Calculated properties

compound & symmetry & case & method & remark & result \\
\hline
single adatom of W on Mo(110) with one quarter of its top-layer sites taken by Mg & - & - & r2SCAN+rVV10 & the added element's arrangement is assumed & minimum adatom–Mo distance at the TS of the lowest-barrier hop 2.21 angstrom; perpendicular height at the transition state for the most favourable hop, referenced to the clean surface's highest atom 1.45 angstrom; Bader charge at the transition state of the lowest-barrier hop -0.47 e; unsigned Hirshfeld spin moment of the adatom in the transition state for the easiest hop 1.88 μ_B \\
(0001)-oriented β-Si$_{3}$N$_{4}$ covered by OH and NH species at respective areal densities of 6.0 and 6.0 per nm² & - & etch step (*N)2(*NH)SiF + HF(g) → (*N)(*NH)SiF2 + *NH (HF breaking the Si-N back bond (to *N), with a neighbouring group of the surface as the proton's relay), 1.50 nm² cell & HSE06-D3(BJ)//r2SCAN+rVV10 & r2SCAN+rVV10 missed its lab check on barriers; a higher saddle may lie on the way; a lower path may exist; the surface is metastable, as it has a lower form & E$_{a}$ (from the adsorbed state) 2.29 eV; relative TS energy (separated reactants = 0) 1.73 eV; reverse barrier height 1.44 eV \\
3C-silicon carbide & F-43m, #216 & Ni substitutional on Si (NiSi), 3C polytype, charge 0, spin 1, about Cs symmetry, nucleus: Si with 4 C at 1.88 to 1.90 Å, 3.1 Å from the atom with the most spin, mean of 2 alike & r2SCAN on HSE06 geometries & - & spin-up minus spin-down electron count in the atom's Voronoi cell 0.010 electrons \\
bare Ru(0001) surface & - & band of the rock of CH3 bonded to N (mixed with the antisymmetric N-C stretch of CH3 bonded to N; the 3rd highest in wavenumber of 3 such; 2 modes per cell) at the reacting site before the step NMe2* → MeN=CH2* + H* (earlier: NMe2 is adsorbed alone), 1.0 nm² cell & r2SCAN+rVV10 & not checked against measurements & IR intensity per cell with the field normal to the surface 0.0 km/mol \\
silver diffusion along the Σ=5 (001) twist boundary of face-centred cubic Cu & - & - & DFT-PBEsol & the same calculation in r2SCAN missed its lab check & migration energy of the Ag–vacancy pair on Cu sites along [310] 0.48 eV; migration energy of the Ag–vacancy pair on Cu sites along [-130] 0.61 eV; activation energy for migration of the Ag interstitial or interstitialcy along [310] 0.86 eV; activation energy for migration of the Ag interstitial or interstitialcy along [-130] 0.84 eV \\
Ti replacing Si at the Σ3 (112)[1-10] symmetrical tilt grain boundary in C1 CoSi$_{2}$ & - & one solute atom per 1.04 nm² & DFT-r2SCAN & not checked against measurements; the fracture surfaces are metastable & Rice-Wang embrittlement energy per solute atom, signed negative for embrittlers and positive for cohesion enhancers, solute at its lowest-energy site on either fracture surface -0.44 eV; change in work of separation per area, solute in the most favourable surface site on either side of the fracture -0.07 J/m^2; FS segregation energy of the solute from a substitutional site in bulk CoSi$_{2}$, minimum-energy site on either fracture surface (negative = bound) -1.14 eV \\
zinc-blende gallium phosphide & F-43m, #216 & H-vacancy pair (H$_{\mathrm{i}}$–V$_{\mathrm{P}}$), charge +1, spin 1/2, about Cs symmetry, nucleus: P with 4 Ga at 2.34 to 2.36 Å, 2.34 Å from the atom with the most spin & DFT-HSE06 & this charge is never the stable one; the isotropic part lacks core polarization & ³¹P Fermi contact hyperfine constant 104 MHz; ³¹P dipolar HFC A$_{dip}$ (A∥ = A$_{iso}$ + 2A_dip) 20.1 MHz \\
bare monoclinic ZrO2(-111) & - & C atom (bonded to 3 H and N; one of 2 alike) of intact adsorbed HNMe2, coverage 0.75 per nm² & r2SCAN ΔSCF on r2SCAN+rVV10 geometries & not checked against measurements & C 1s core-level shift (CLS) vs. C bonded to 3 H and N in gas-phase HNMe2 -0.18 eV; initial-state part of the C 1s shift (relative to C bonded to 3 H and N in gaseous HNMe2) 1.11 eV; final-state (screening) part of the C 1s shift (relative to C bonded to 3 H and N in gaseous HNMe2) -1.29 eV \\
rock-salt PbSe & Fm-3m & interstitial Ti & G0W0 from r2SCAN + r2SCAN+rVV10 relaxation energies & a lower state may be missing; spin-orbit coupling matters here, and is left out; less sure for a partly filled d or f shell; a charge may not be stable; not converged with the cell's size; not checked against measurements & ε(4+/3+) − E$_{v}$ 0.69 eV \\
amorphous indium-gallium oxide (1:2 In:Ga) & - & In atom (bonded to 7 O; to 6 O without the defect; 2.65 Å from the defect) at interstitial H (charge +1; as a hydroxyl; nearest metals Ga at 2.3 Å, In at 2.7 Å, Ga at 3.1 Å, In at 3.3 Å and Ga at 3.3 Å) & HSE06 on r2SCAN geometries & such values missed their lab check, which had only other elements; a learned potential made the glass & indium-115 quadrupolar coupling C_Q 251 MHz \\
CuAu-type In$_{0.5}$Ga$_{0.5}$As & - & Te substitutional on As (TeAs), In and Ga in alternate (001) planes (the real alloy is mostly random), charge +1, atom: Ga with 3 As at 2.44 to 2.45 Å and 1 Te at 2.73 Å, 2.7 Å from the defect & PBEsol ΔSCF on r2SCAN geometries & such values missed their lab check, which had only other elements; one k-point can split like atoms by about 0.3 eV & Ga 2p core-level shift (CLS) referenced to the ideal bulk crystal 0.40 eV \\
monoclinic (P21/c) ZrO2 with Zn on 3.12% of the cation sites and compensating vacancies on 1.56% of the O sites & - & clamped to the polar phase's (001) plane at +2% biaxial strain, in its own lowest orientation, one quasi-random Zr31ZnO63 cell & r2SCAN+rVV10 & - & V/N$_{cation}$ 35.19 Å³; average in-plane normal stress, (σ$_{1}$ + σ$_{2}$)/2, tension positive 0.1 GPa \\
dicobalt hexacarbonyl tert-butylacetylene adsorbed on bare hexagonal La2O3(0001) & - & coverage 0.83 per nm², intact & r2SCAN+rVV10 & - & largest change in d(Co–Co) from the free to the adsorbed molecule 0.055 angstrom \\
ordered Hf$_{0.5}$Zr$_{0.5}$O$_{2}$ & Pc, #7 & Si-La pair (SiHf–LaZr), polar orthorhombic phase, Hf and Zr in alternate (001) planes, charge 0, spin 1/2, about C1 symmetry, nucleus: Zr with 7 O at 2.03 to 2.41 Å, 2.05 Å from the atom with the most spin & PBEsol on HSE06 geometries & a lower, rearranged state exists; the isotropic part lacks core polarization & Zr-91 spin-dipolar hyperfine constant A$_{dip}$ (A∥ = A$_{iso}$ + 2A_dip) -0.63 MHz \\
amorphous GeSe2 & - & one NH3 molecule & r2SCAN+rVV10 & not checked against measurements; a learned potential made the glass; in some cells a lower path may be missing, or the top is approximate, as no saddle converged, or one of the path's saddles is unconfirmed, so the barrier may be too low & median permeation barrier over 5 cells (highest point on the lowest-barrier path through the glass, relative to the free gas) 0.25 eV; permeation barrier including zero-point energy, from the gas phase to the top of the easiest path through the glass (median over 5 cells) 0.32 eV \\
WSe2 & - & recoiling W atom, 2H polytype, bonded to 6 Se, 150-atom cell at 0 K, at r2SCAN+rVV10's lattice, kicked along [-1 0.52 0.48 0.11], 36° from pointing at a bonded neighbour, on a line that passes 0.9 Å from the W atom 3.2 Å ahead & r2SCAN molecular dynamics & - & highest kinetic energy reached by any atom except the primary knock-on atom after a recoil of 35.7 eV 12.1 eV; highest kinetic energy reached by any atom except the primary knock-on atom after a recoil of 42.8 eV 15.4 eV; highest kinetic energy reached by any atom except the primary knock-on atom after a recoil of 46.9 eV 17.2 eV; highest kinetic energy reached by any atom except the primary knock-on atom after a recoil of 51.4 eV 19.0 eV \\
diamond cubic Si & Fd-3m & Bi on Si's site next to Pt on Si's site, charge 0, spin 1/2, about Cs symmetry, nucleus: Si with 4 Si at 2.34 to 2.36 Å, 3.61 Å from the atom with the most spin, mean of 2 alike & r2SCAN on HSE06 geometries & the ground state is unsure; the isotropic part lacks core polarization & ²⁹Si isotropic hyperfine coupling constant -15.9 MHz; A$_{dip}$(²⁹Si) (A∥ = A$_{iso}$ + 2A_dip) -2.41 MHz \\
decomposition of AlH(CH$_{3}$)$_{2}$* to Al(CH$_{3}$)$_{2}$* + H* over aluminum-terminated Al$_{3}$Ti(110) with preadsorbed chlorine (10.0 atoms/nm²) & - & 1.4 nm² cell & harmonic transition-state theory on optB88-vdW//rev-vdW-DF2 & the same calculation in rev-vdW-DF2 missed its lab check on clean surfaces' barriers; the surface itself rearranges; the layer rearranges into a lower form than its reference; an adsorbed state may be short-lived; the layer has a lower arrangement that the search missed; the barrier may be far too high, as the path may not begin at the reactant's lowest pose; the saddle has no imaginary mode on a rigid slab; may include a further rebuilding of the surface & log₁₀(k_−1/s⁻¹), reverse step, per site with θ = 1 for each reacting adsorbate, T = 300 °C 4.9 \\
clean NiSi(010) slab (Miller indices referred to the Pnma cell with b shortest) & - & N atom (bonded to 2 C and Hf) of intact adsorbed HfCp(NMe2)3, coverage 0.44 per nm² & PBEsol ΔSCF on r2SCAN+rVV10 geometries & not checked against measurements; the thin slab distorts; the surface is metastable, as it has a lower form & core-level N 1s binding-energy shift (relative to N bonded to 2 C and Hf in gaseous HfCp(NMe2)3, a mean over 3 such atoms, after adding the adsorbate-free surface's work function) -0.06 eV \\
dimerized (100) face of Si$_{0.5}$Ge$_{0.5}$, each dimer carrying OH on its silicon atom and H on its germanium atom, with the OH groups zigzagging from side to side along the row & - & O atom (bonded to Ru, and to Si of the surface; one of 2 alike) of intact adsorbed RuO4, coverage 0.82 per nm² & r2SCAN ΔSCF on r2SCAN+rVV10 geometries & not checked against measurements; one random arrangement of the alloy; at best metastable, as a reacted form is lower; a bond of the surface opens; less sure, as electrons probably drifted into a level that the hole pulls down & O 1s BE shift (reference: O attached to Ru in RuO$_{4}$ vapor) -4.40 eV; O 1s BE shift due to final-state effects, referenced to O bound to Ru in RuO$_{4}$ vapor -1.86 eV \\
cyclo[CCHCH(O)CHCH]* → cyclo[CCHCHCHCH]* + O* on Pt(111) & - & - & optB88-vdW//rev-vdW-DF2 & the same calculation in rev-vdW-DF2 missed its lab check & activation energy from the adsorbed reactant 0.90 eV \\
reaction of Ga(CH$_{3}$)$_{2}$Cl with HCl to form Ga(CH$_{3}$)Cl$_{2}$ and CH$_{4}$ in the gas phase & - & - & ωB97X-D3(BJ) & - & Ga–C bond distance (reacting bond, first reactant) 1.95 angstrom; Mayer bond order of the reacting Ga-C bond in the first reactant 1.07; Hirshfeld atomic charge on gallium in reactant 1 0.53 e; H–Cl interatomic distance for the bond undergoing reaction in the second reactant 1.28 angstrom; BO_Mayer(H–Cl) of the reacting bond in reactant 2 0.99 \\
monoclinic IGZO & P2/m, #10 & W-Li pair (WIn–LiZn), Ga and Zn ordered in rows, charge +1, spin 1/2, on the In site with 6 O at a mean 2.19 Å, about C1 symmetry, nucleus: O with 1 W at 2.04 Å, 1 Zn at 2.05 Å and 2 In at 2.19 to 2.24 Å, 2.04 Å from the atom with the most spin & r2SCAN on HSE06 geometries & sensitive to the k-mesh & ¹⁷O NQCC -1.00 MHz; spin-up minus spin-down electron count in the atom's Voronoi cell 0.043 electrons \\
hydroxylated wurtzite ZnO(0001) (5.6 bridging OH/nm²) & - & Si atom (in Cl2HSi; bonded to H and 2 Cl, and to O of the surface) of reacted SiHCl3 (split into Cl2HSi (on O) and Cl (on Zn)), coverage 0.92 per nm² & r2SCAN ΔSCF on r2SCAN+rVV10 geometries & not checked against measurements; the slab has an unscreened polarization field; other products may be lower & Si 2p3/2 XPS chemical shift with respect to Si bound to H and 3 Cl in gas-phase SiHCl$_{3}$ -3.76 eV; ΔBE_i(Si 2p3/2) vs. gas-phase SiHCl$_{3}$, Si bonded to H and 3 Cl -2.65 eV; final-state part of the Si 2p3/2 XPS binding-energy shift relative to Si bonded to H and 3 Cl in isolated SiHCl$_{3}$ -1.11 eV \\